Relaxed structures from a DFT study of an O vacancy near the interface of Hf0.5Zr0.5O2/SiO2 on Si(001)

They can include metastable forms and reference structures, such as a clean host or a free molecule. Learned potentials proposed many of the starting structures, and made any amorphous part.

A periodic cell (H8Hf34O259Si244Zr32, charge +1, net moment 1 μB), relaxed in HSE06:
577
Lattice="10.8885 10.8885 0 -10.8885 10.8885 0 1.0861 -0.355 38.0228" pbc="T T T"
O -8.028 13.611 0.148
O 2.859 13.612 0.144
O -2.557 8.108 0.208
O -2.557 18.996 0.211
Si -1.422 9.267 0.271
Si -6.855 14.738 0.293
Si 4.032 14.739 0.292
Si -1.423 20.157 0.276
Si 1.601 1.726 0.423
Si 2.015 7.06 0.383
Si -6.772 9.39 0.44
Si 4.118 9.391 0.438
Si 1.6 12.614 0.415
Si 2.013 17.948 0.391
Si -3.677 6.972 0.506
Si -3.677 17.86 0.507
Si -1.704 3.572 0.627
Si -3.379 12.687 0.588
Si 7.51 12.686 0.59
Si -1.705 14.462 0.625
Si 0.252 8.152 1.553
Si -8.052 10.944 1.631
Si 2.836 10.945 1.627
Si 0.251 19.042 1.558
Si 3.032 5.461 1.723
Si -2.402 10.904 1.722
Si 8.486 10.905 1.726
Si -5.212 13.672 1.669
Si 5.675 13.673 1.668
Si 3.032 16.348 1.726
Si -2.569 5.386 1.809
Si -5.243 8.192 1.757
Si 5.645 8.193 1.757
Si -2.569 16.275 1.81
Si 0.111 2.761 1.861
Si 0.111 13.649 1.856
Si -1.09 6.795 3.002
Si -9.351 9.537 3.009
Si 1.538 9.536 3.005
Si -6.609 12.268 2.987
Si 4.278 12.268 2.986
Si -1.092 17.683 3.005
Si 1.568 4.158 3.074
Si -6.536 6.798 3.134
Si 4.351 6.799 3.132
Si -3.845 9.57 3.056
Si 7.043 9.57 3.059
Si 1.568 15.044 3.074
Si -1.095 1.292 3.198
Si -3.956 4.109 3.165
Si -1.094 12.18 3.194
Si -3.956 14.997 3.166
Si -2.53 2.709 4.441
Si 0.224 5.49 4.446
Si -7.965 8.191 4.391
Si -2.471 8.165 4.377
Si 2.922 8.191 4.389
Si -5.248 10.917 4.39
Si 5.639 10.918 4.391
Si -7.95 13.63 4.385
Si -2.528 13.596 4.439
Si 2.938 13.629 4.386
Si 0.224 16.377 4.446
Si -2.472 19.054 4.38
Si -5.234 5.467 4.544
Si -10.622 10.838 4.504
Si 0.267 10.838 4.5
Si -5.235 16.357 4.544
Si -1.145 4.092 5.777
Si 4.263 4.082 5.81
Si -3.818 6.836 5.809
Si 1.58 6.846 5.784
Si -6.59 9.543 5.766
Si -1.139 9.497 5.8
Si 4.296 9.543 5.766
Si -9.27 12.262 5.794
Si -3.893 12.252 5.784
Si 1.618 12.259 5.793
Si 6.993 12.253 5.785
Si -1.144 14.979 5.776
Si 4.265 14.969 5.81
Si -3.82 17.724 5.811
Si 1.581 17.733 5.785
Si -1.139 20.386 5.804
Si 0.226 2.731 7.137
Si 2.923 5.474 7.14
Si -5.212 8.193 7.142
Si 5.674 8.193 7.143
Si -2.511 10.886 7.117
Si 8.376 10.889 7.12
Si -5.237 13.618 7.144
Si 0.227 13.617 7.136
Si 5.651 13.618 7.147
Si 2.926 16.362 7.141
Si -2.482 5.45 7.17
Si 0.221 8.159 7.17
Si -7.922 10.908 7.165
Si 2.965 10.906 7.166
Si -2.482 16.337 7.169
Si 0.222 19.047 7.171
Si -1.158 1.365 8.48
Si -3.874 4.084 8.503
Si 1.574 4.118 8.496
Si -6.577 6.812 8.495
Si -1.128 6.808 8.543
Si 4.309 6.81 8.495
Si -9.301 9.53 8.503
Si -3.845 9.547 8.506
Si 1.587 9.528 8.504
Si 7.041 9.549 8.507
Si -1.157 12.249 8.477
Si -6.558 12.267 8.529
Si 4.329 12.265 8.531
Si -3.874 14.969 8.501
Si 1.578 15.002 8.492
Si -1.128 17.694 8.541
Si 2.97 2.787 9.839
Si 0.185 10.868 9.832
Si 11.074 10.871 9.831
Si 2.97 13.673 9.843
Si -2.524 2.713 9.861
Si 0.227 5.446 9.895
Si 5.664 5.446 9.864
Si -5.222 5.45 9.867
Si -7.917 8.185 9.864
Si -2.504 8.181 9.884
Si 2.968 8.18 9.866
Si 8.383 8.178 9.88
Si -5.176 10.911 9.875
Si 5.71 10.911 9.88
Si -2.524 13.594 9.857
Si 0.232 16.33 9.888
Si 1.579 1.382 11.073
Si 1.582 12.263 11.077
Si -1.189 4.092 11.205
Si -3.882 6.822 11.226
Si 1.604 6.822 11.229
Si 7.006 6.815 11.22
Si -6.513 9.536 11.207
Si 4.376 9.525 11.209
Si -1.178 14.967 11.192
Si 1.607 17.711 11.222
Si 4.333 4.107 11.274
Si -1.163 9.54 11.272
Si 9.724 9.539 11.265
Si -3.841 12.244 11.292
Si 7.046 12.25 11.293
Si 4.335 14.997 11.275
Si 0.191 2.657 12.432
Si -7.903 10.979 12.405
Si 2.989 10.97 12.407
Si 0.194 13.538 12.436
Si -2.532 5.477 12.587
Si 2.986 5.516 12.616
Si -5.183 8.184 12.645
Si 0.24 8.179 12.59
Si 5.703 8.168 12.647
Si -2.522 16.349 12.562
Si 2.99 16.411 12.612
Si 0.238 19.062 12.579
Si 8.351 10.85 12.699
Si -2.535 10.851 12.708
Si -5.194 13.616 12.657
Si 5.7 13.628 12.663
Si 1.546 4.045 13.71
Si -9.203 9.606 13.742
Si 1.552 14.933 13.701
Si 1.697 9.602 13.758
Si -1.139 6.831 13.949
Si -6.595 12.21 13.935
Si -1.074 12.206 13.94
Si 4.306 12.203 13.924
Si 9.805 12.215 13.924
Si -1.138 17.699 13.928
Si -3.859 4.138 14.036
Si -3.839 15.003 14.005
Si -6.61 6.925 14.062
Si 4.282 6.903 14.074
Si -3.86 9.484 14.167
Si 7.031 9.474 14.154
Si 2.629 2.521 15.074
Si 0.065 5.186 15.069
Si 2.652 13.413 15.054
Si 0.066 16.062 15.063
Si 0.577 0.184 15.158
Si -2.14 2.979 15.179
Si -7.588 8.784 15.215
Si 3.32 8.777 15.223
Si -5.773 10.41 15.233
Si 5.13 10.406 15.228
Si 0.601 11.079 15.177
Si -2.139 13.855 15.19
Si 5.898 5.732 15.318
Si -5.005 5.786 15.344
Si 8.26 7.832 15.466
Si -2.617 7.863 15.503
O 1.578 1.391 15.609
O 1.594 12.299 15.607
O -1.028 4.092 15.673
O -1.025 14.969 15.677
O -3.792 6.778 15.803
O 7.078 6.758 15.782
H 0.853 16.686 16.149
H 0.846 5.802 16.165
O 3.036 3.335 16.422
O 3.082 14.23 16.395
O -2.715 13.102 16.524
O 8.195 13.099 16.512
O 0.381 10.277 16.597
H -5.502 10.835 16.637
H 5.405 10.833 16.631
O 0.331 21.134 16.558
O 5.227 5.275 16.73
O 2.555 8.674 16.707
O 2.522 19.555 16.687
O 5.158 16.324 16.765
O -1.951 8.129 17
O -1.952 18.966 16.956
Si 1.309 20.256 17.525
Si 1.353 9.382 17.552
Si 2.617 14.272 17.937
O 6.48 14.432 17.912
Si 2.58 3.396 17.967
O -0.836 5.967 18.04
Si -2.977 13.556 18.048
Si 7.879 13.625 18.002
O -0.802 16.801 18.001
O 1.073 4.024 18.111
O -4.422 14.289 18.068
O 1.094 14.853 18.088
Si 5.328 15.533 18.149
Si -1.05 7.559 18.234
O 0.398 8.274 18.238
Si -5.541 15.453 18.159
Si -1.06 18.388 18.187
O 0.37 19.136 18.217
O -1.669 3.525 18.499
O -1.642 14.377 18.505
O 3.836 4.194 18.646
O -8.26 12.806 18.587
O 2.724 12.788 18.552
O 3.833 15.103 18.636
Si -0.357 15.378 18.642
Si -0.387 4.533 18.661
O -8.918 10.268 18.694
O 2.034 10.262 18.737
O -3.2 12.293 19.007
O 7.513 12.401 18.962
O 5.973 5.522 19.313
O -4.96 5.52 19.374
Si -8.851 11.653 19.527
Si 2.14 11.667 19.529
O -1.823 18.607 19.633
O -1.755 7.839 19.705
O 0.526 1.242 19.909
O 0.628 12.18 19.898
O 6.671 10.097 19.95
O -4.099 10.057 20.062
O -0.196 4.751 20.244
O -0.149 15.603 20.227
Si -3.233 11.413 20.345
Si 7.508 11.465 20.26
O 9.084 11.156 20.546
O -1.642 11.156 20.69
Si -4.516 16.041 20.838
Si -4.58 5.161 20.904
O -7.985 11.486 20.875
O 2.983 11.551 20.904
Si -0.515 1.036 21.099
Si -0.335 11.962 21.142
O -3.125 4.555 21.229
Hf 6.033 8.747 21.213
O -3.06 15.433 21.165
Si -1.65 18.867 21.224
Si -1.662 8.041 21.311
Hf -4.9 8.779 21.325
O 6.34 6.626 21.531
O -5.624 15.02 21.468
O 5.183 15.013 21.521
O -4.591 6.648 21.572
O 6.978 12.162 21.61
O -0.511 19.858 21.612
O 3.244 5.75 21.681
O -3.791 12.118 21.678
O -0.586 9.079 21.817
Zr -1.143 15.385 21.845
O 3.171 16.6 21.805
O -0.858 2.425 21.933
Zr -1.181 4.48 21.86
O -6.757 8.207 21.936
O 4.182 8.216 21.907
O 7.865 8.509 21.989
O -0.771 13.312 21.989
O -1.525 6.619 22.126
O 1.57 7.729 22.147
O -3.058 8.533 22.081
O -1.513 17.477 22.113
O 2.814 3.152 22.181
Si 3.867 4.354 22.216
O 1.536 18.584 22.22
Si 3.814 15.213 22.323
O 0.157 0.303 22.382
Si 3.025 7.179 22.378
O 0.567 11.363 22.417
O 2.68 14.031 22.398
Si 2.996 18.068 22.449
O 5.655 10.094 22.606
O -5.45 10.231 22.607
Hf -7.803 11.949 22.781
Hf 2.913 11.929 22.845
O 0.38 4.809 23.194
Zr 0.761 9.222 23.217
O 0.363 15.734 23.234
Zr 0.689 20.146 23.16
O 2.679 9.933 23.292
O -8.297 9.976 23.303
Zr -3.319 17.491 23.334
Zr -3.318 6.628 23.37
Hf -4.34 11.742 23.548
Hf 6.54 11.755 23.496
O 4.76 12.68 23.512
O -6.042 12.791 23.573
O 1.569 1.845 23.781
O 3.826 4.575 23.875
O -4.45 5.016 23.894
O -4.445 15.881 23.855
Hf -0.477 1.565 23.998
O -2.049 4.881 23.985
O 3.346 7.174 24.046
Hf -0.512 12.482 24.008
O 8.382 12.847 24.022
O -2.474 12.855 24.05
O 3.847 15.432 23.972
O -2.054 15.773 23.992
O -5.022 7.615 24.12
O 5.888 7.566 24.125
Zr 4.507 9.111 24.077
O 3.326 18.086 24.115
Hf 1.823 3.846 24.228
Zr -6.461 9.202 24.174
Hf 1.801 14.842 24.327
O 0.588 7.838 24.709
O 0.568 18.768 24.732
Zr -0.484 6.028 24.796
O -2.179 7.444 24.839
O 10.614 10.646 24.796
O -0.201 10.684 24.768
Zr -0.52 17.005 24.77
O -2.211 18.364 24.807
O -4.694 10.181 24.945
Hf 5.015 5.891 25.035
O 6.037 10.249 24.992
O -7.221 11.227 25.134
O 3.34 11.444 25.119
Zr -3.419 14.52 25.083
Zr 7.477 14.509 25.078
Hf 5.034 16.83 25.084
O 0.085 3.092 25.313
O 0.172 13.858 25.265
O 1.379 5.503 25.501
O -4.344 12.6 25.529
O 6.489 12.647 25.465
O 1.316 16.412 25.546
Zr -6.393 13.078 25.749
Zr 4.467 13.098 25.685
O 2.683 3.031 25.956
O 3.655 8.84 25.979
O 2.635 13.941 25.976
O -5.339 14.911 25.984
O 5.554 14.941 26.033
Hf 2.15 7.34 26.072
O -7.21 8.791 26.087
Hf 2.128 18.25 26.098
O -4.21 6.299 26.394
O 6.689 6.257 26.367
O -2.286 9.777 26.545
O 3.758 6.087 26.568
O 8.56 9.787 26.551
O -1.143 16.918 26.643
O 3.714 16.948 26.58
O -1.108 6.014 26.672
Hf -2.601 7.596 26.845
Hf 8.26 7.602 26.829
Hf 10.484 10.448 26.845
Zr 6.748 10.645 26.834
Zr -4.082 10.652 26.811
O 1.427 0.793 26.926
O 1.238 9.14 26.915
Hf -0.386 10.464 26.857
Zr 2.976 10.513 26.925
O 1.246 20.035 26.945
O -2.923 3.763 26.968
Zr -7.898 10.494 26.981
O 1.396 11.68 27.012
O -2.931 14.654 26.97
O -1.003 12.382 27.094
O 9.907 12.368 27.111
Hf 0.906 2.731 27.222
O 4.68 11.796 27.312
Hf 0.916 13.609 27.296
O -6.202 11.807 27.39
O -4.366 8.828 27.63
O 6.496 8.799 27.611
Zr -4.413 15.833 27.965
Zr 6.479 15.826 27.963
O 1.893 6.908 28.103
O -0.951 7.946 28.101
O 1.877 17.798 28.128
O -0.958 18.843 28.076
O -3.646 12.055 28.222
O 7.225 12.072 28.195
O -0.533 14.836 28.244
O -0.527 3.934 28.266
O 2.219 3.787 28.392
O 2.232 14.681 28.413
Hf -2.047 13.41 28.458
Hf 8.854 13.409 28.454
O -6.002 14.583 28.529
Zr 3.337 5.487 28.569
O -2.882 6.192 28.606
O 4.883 14.598 28.565
Zr 3.343 16.396 28.589
O -2.892 17.094 28.604
Hf -0.952 5.877 28.83
Hf -0.961 16.782 28.812
O -5.701 6.435 28.914
O 5.189 6.419 28.915
O 2.73 9.729 28.934
O -0.31 10.357 28.927
O 10.579 10.353 28.933
Zr 0.8 8.534 29.048
O -8.148 9.728 28.963
Zr 0.788 19.431 29.061
Zr -5.31 12.797 29.268
Zr 5.58 12.816 29.262
O 0.889 1.886 29.434
O 0.886 12.797 29.432
Hf 5.762 8.343 29.465
Hf -5.124 8.361 29.47
O -3.612 14.375 29.477
O 7.28 14.37 29.475
O 5.378 10.473 29.64
O -5.503 10.487 29.695
O 3.718 12.407 29.937
O -7.175 12.409 29.955
O 0.169 6.95 30.183
O 0.135 17.85 30.183
Hf 2.332 2.978 30.283
O -1.658 12.769 30.334
O 9.223 12.767 30.335
Hf 2.345 13.872 30.302
O 2.881 5.111 30.444
O -3.52 8.232 30.462
O 7.368 8.241 30.46
O 2.873 16.002 30.462
Hf -7.293 10.382 30.598
Hf 3.59 10.376 30.562
Zr -0.028 11.393 30.662
Zr 10.86 11.392 30.664
O -1.352 4.673 30.826
O -1.349 15.557 30.816
O -6.477 8.502 30.977
O 4.409 8.503 30.962
O 0.866 9.38 30.958
O 0.862 20.266 30.971
O -5.06 13.409 31.324
O 5.83 13.402 31.319
Zr -2.986 14.156 31.493
Zr 7.905 14.153 31.491
O 1.949 0.869 31.675
O 1.043 3.702 31.734
O 1.954 11.769 31.659
O 1.044 14.584 31.745
Si -0.319 4.516 32.048
Si -3.18 8.431 32.026
Si 7.703 8.44 32.025
Si -0.32 15.402 32.042
O 3.492 3.394 32.138
O 3.499 14.282 32.144
O -3.827 4.957 32.17
Hf 0.267 7.881 32.229
O -3.822 15.852 32.171
Hf 0.258 18.77 32.238
O 2.395 7.229 32.332
O -1.719 7.872 32.274
O 2.391 18.116 32.344
O -1.727 18.768 32.284
O -3.423 9.978 32.399
O 7.458 9.987 32.396
O -1.018 11.028 32.368
O 9.866 11.031 32.374
Zr 2.507 5.2 32.559
Si -6.074 13.502 32.599
Si 4.822 13.498 32.6
Zr 2.504 16.089 32.572
O 0.336 5.833 32.696
O 3.195 9.859 32.744
O -3.091 12.618 32.711
O 7.794 12.624 32.718
O 0.332 16.72 32.691
O 6.502 7.627 32.847
O -7.69 9.857 32.767
O -4.38 7.619 32.852
O 4.735 5.985 33.043
Hf -6.836 7.975 33.046
Hf 4.052 7.98 33.038
Si -2.49 11.161 33.019
Si 8.395 11.165 33.022
O -6.642 12.019 32.961
O 4.253 12.017 32.96
Si -8.153 11.38 33.071
Si 2.741 11.382 33.055
O 4.735 16.871 33.053
O -1.118 3.612 33.165
Si -4.507 5.971 33.195
Si 6.381 5.977 33.193
O -1.124 14.502 33.16
O -5.471 14.213 33.933
O 5.424 14.21 33.934
O 0.29 8.731 34.015
O 0.288 19.62 34.022
O 1.918 0.798 34.391
O 1.921 11.69 34.374
O 2.439 5.252 34.506
O 2.432 16.139 34.518
O -3.693 5.861 34.6
O -2.638 10.98 34.636
O 8.244 10.979 34.638
O -3.696 16.759 34.599
Si -0.9 3.452 34.827
Si -0.902 14.342 34.822
O 3.412 7.664 34.891
O 3.412 18.549 34.902
O 0.623 2.894 35.169
O 0.621 13.781 35.162
O -1.626 7.475 35.334
O -2.095 13.409 35.338
O 8.796 13.406 35.341
O -1.628 18.367 35.339
O 3.481 2.546 35.415
O -1.255 4.922 35.38
O 3.481 13.435 35.409
O -1.257 15.813 35.373
Si 1.955 1.958 35.536
Si 2.449 6.504 35.534
Si -0.138 8.159 35.455
Si 1.955 12.845 35.525
Si -5.783 13.695 35.466
Si 5.106 13.695 35.467
Si 2.446 17.393 35.544
Si -0.14 19.051 35.462
Si -2.399 6.074 35.573
O -4.689 12.479 35.602
O 6.199 12.479 35.608
Si -2.401 16.965 35.573
Si -3.079 12.154 35.657
Si 7.809 12.152 35.66
O 0.941 7.015 35.815
O 0.938 17.906 35.824
O -0.086 9.237 36.695
O -5.455 14.697 36.709
O 5.431 14.7 36.708
O -0.087 20.129 36.701
O 1.879 1.262 36.994
O 2.882 5.935 36.988
O 1.881 12.148 36.983
O 2.876 16.821 36.998
O -3.019 6.012 37.069
O -3.018 16.899 37.07
H 5.852 9.608 37.25
O -2.736 11.704 37.156
O 8.153 11.701 37.158
H -0.147 3.636 37.314
H -5.04 9.607 37.251
H -0.15 14.527 37.311
O -6.771 7.906 37.988
O 4.12 7.907 37.983
